Simulation summary

Within r2SCAN-D4/SMD//B3LYP-D4, Si-Ge bond breaking by HF2⁻(aq) in SiGe modeled as a Si(OH)3-GeH3 cluster (explicit solvation by 3 further H2O, 1 mol dm⁻³ etchant, by an associative mechanism) (remark: this method missed its lab check; in ωB97M-V/SMD it lies below a neighboring minimum, so is no barrier from that side) is found to have a free energy of the H-transfer transition state TS3 relative to the isolated reactants at 25 °C of -5.6 kJ mol⁻¹.

I2 on Si-terminated TaSi2(10-12) was studied in rev-vdW-DF2, where its ΔZPVE on adsorption equals 0.01 eV, its net atoms-in-molecules (AIM) charge of the adsorbate equals -0.29 e, its work function shift on adsorption at 1 adsorbate per 1.53 nm² equals 0.67 eV and its harmonic ν_max of the adsorbate equals 129 cm-1.

the reaction CH2NC* → CHNC* + H* on Ir(111) was studied in RPBE//rev-vdW-DF2 (remark: not checked against measurements), where its energy change of the surface reaction, each species adsorbed on its own equals 0.40 eV.

Within ωB97M-V//ωB97X-D3(BJ), the gas-phase dissociation NiMe2⁻ → NiMe⁻ + CH3 (remark: not checked against measurements; a ground state's spin is unsure) is found to have a dissociation energy at 0 K of 3.05 eV.

A Ga atom (neighbours O at 1.86, 1.86 and 1.88 Å; nearest metal Ga at 2.76 Å; 1.92 Å from the defect) with the most spin in its sphere at an O vacancy (charge +1; the missing O was bonded to 4 Ga; nearest metals Ga at 1.9 Å, Ga at 2.3 Å, Ga at 2.3 Å, Ga at 2.4 Å and Ga at 3.2 Å) in amorphous In-Ga-O with In:Ga = 1:2 was studied in DFT-r2SCAN (remark: a learned potential made the glass; this form is never the stable one in HSE06), where its s-projected atomic spin population (PAW sphere) equals 0.106 electrons, its p-projected spin density integrated over the atomic PAW sphere equals 0.120 electrons and its on-site d spin population (PAW sphere) equals 0.009 electrons.

the surface reaction OOH_ads → O2_ads + H_ads on single-crystal Cu(111) was studied in harmonic transition-state theory on r2SCAN+rVV10//rev-vdW-DF2 (remark: the same calculation in rev-vdW-DF2 missed its lab check on barriers), where its 200 °C forward rate constant, log10(k/s⁻¹) equals 0.5, its 300 °C forward rate constant, log10(k/s⁻¹) equals 2.7, its 400 °C forward rate constant, log10(k/s⁻¹) equals 4.2 and its log10 of the reverse rate constant in s⁻¹ at 300 °C, per site at unit coverages equals 5.2.

rutile-type TiO2 ((110) epilayer at 25% of the pseudomorphic strain on IrO2, SG P42/mnm) was studied in DD-PBE0 on r2SCAN+rVV10 geometries (remark: not checked against measurements; its symmetry isn't settled; one mode may be slightly unstable), where its theoretical energy gap equals 2.95 eV.

Within HSE06 on r2SCAN geometries, the intrinsic (111) fault in a sphalerite-structure Zn0.833Mg0.167Se random alloy (unsegregated) (remark: the same calculation in r2SCAN missed its lab check) is found to have a stacking fault energy of 6.5 mJ/m².

A Cl atom (bonded to B; accepting 2 H bonds from N; one of 3 alike) of intact adsorbed BCl3 on AlN(0001) with three NH2 and one NH3 per four outermost Al atoms, one on each (1.00 nm⁻² coverage) was studied in PBEsol ΔSCF on r2SCAN+rVV10 geometries (remark: its lab check passed, but had no case like this; the slab has an unscreened polarization field; the slab's own field lowers the top's lines by roughly 0.55 eV against the substrate's), where its Cl 2p3/2 XPS binding energy referred to the vacuum level of the surface before adsorption and calibrated to a single measured peak equals 203.08 eV.

Within r2SCAN+rVV10, the ligand transfer F* + TiCl4 → Cl* + TiFCl3, which hands Cl to the added Hf atom (originally bonded to 6 F) on (100) HfF4 with one additional HfF4 unit (1.52 nm² slab cell) is found to have a ΔE_ZPE for the barrier measured from the adsorbed state of -0.01 eV, a ZPE correction to the transition-state energy (vs. separated reactants) of 0.04 eV, a zero-point energy contribution to the adsorption energy prior to reaction of 0.04 eV and a zero-point correction to ΔE_r, non-interacting reactants to non-interacting products of 0.00 eV.

Within DFT-r2SCAN, an In atom (bonded to 5 O; 3.85 Å from the defect) at interstitial H (charge -1; as H on metal; nearest metals Ga at 1.6 Å, Zn at 2.3 Å, Zn at 2.5 Å, In at 3.1 Å and Ga at 3.1 Å) in InGaZnO4 quenched into the amorphous state at 270 K ps⁻¹ (remark: not checked against measurements; a learned potential made the glass; usually not the lowest form at this charge; without the cell's charged background, about 0.2 eV higher per unit of positive charge; with the core hole its sign may differ) is found to have an initial-state ΔBE(In 1s) vs. the In mean in the defect-free film of 0.13 eV and a ΔE_B(In 1s, initial state) with respect to the same site in the defect-free cell of -0.12 eV.

K_Al in monoclinic InAl7N8 (Cm, monoclinic) (ordered alloy, Wyckoff position 2a, coordinated by 4 N at an average distance of 1.91 Å) was studied in DD-RSH-CAM (remark: a lower state may be missing), where its charge-state transition level (-/2-) referenced to the VBM equals 2.58 eV and its charge-state transition level (-/2-) under the CBM equals 2.64 eV.